Simulation summary

r2SCAN+rVV10 predicts that tetragonal Sc5N7 (space group P4/mmm) (remark: metallic, and in good metals electrons carry most of the heat) has a Debye mean of the sound speeds of 3.62 km/s, a highest sound speed in any direction of 10.05 km/s, a lowest sound speed in any direction of 1.76 km/s, an acoustic impedance of a polycrystal of 27.2 MRayl and a least lattice thermal conductivity at 300 K by Cahill's model of 1.26 W/(m K). r2SCAN+rVV10 gives tetragonal Ag2HgSnTe4 (space group P-42m) (remark: metallic, and in good metals electrons carry most of the heat) a Debye mean of the sound speeds of 1.50 km/s, a highest sound speed in any direction of 3.19 km/s, a lowest sound speed in any direction of 1.02 km/s, an acoustic impedance of a polycrystal of 19.7 MRayl and a least lattice thermal conductivity at 300 K by Cahill's model of 0.30 W/(m K). r2SCAN+U gives Ca16YCu31O64 (space group P-1) a Debye mean of the sound speeds of 3.72 km/s, a highest sound speed in any direction of 8.31 km/s, a lowest sound speed in any direction of 2.34 km/s, an acoustic impedance of a polycrystal of 31.9 MRayl and a least lattice thermal conductivity at 300 K by Cahill's model of 1.22 W/(m K). r2SCAN gives Zr7TiNi8BAs7 (space group Cm) (remark: metallic, and in good metals electrons carry most of the heat) a Debye mean of the sound speeds of 3.54 km/s, a highest sound speed in any direction of 6.25 km/s, a lowest sound speed in any direction of 2.82 km/s, an acoustic impedance of a polycrystal of 46.8 MRayl and a least lattice thermal conductivity at 300 K by Cahill's model of 0.99 W/(m K). r2SCAN gives tetragonal ScNi3 (space group P4_12_12) (remark: metallic, and in good metals electrons carry most of the heat) a Debye mean of the sound speeds of 3.51 km/s, a highest sound speed in any direction of 6.14 km/s, a lowest sound speed in any direction of 2.83 km/s, an acoustic impedance of a polycrystal of 43.0 MRayl and a least lattice thermal conductivity at 300 K by Cahill's model of 1.07 W/(m K). r2SCAN gives monoclinic Sn3VMo3SbO16 (space group P2_1/m) a Debye mean of the sound speeds of 2.06 km/s, a highest sound speed in any direction of 3.98 km/s, a lowest sound speed in any direction of 1.57 km/s, an acoustic impedance of a polycrystal of 13.2 MRayl and a least lattice thermal conductivity at 300 K by Cahill's model of 0.55 W/(m K).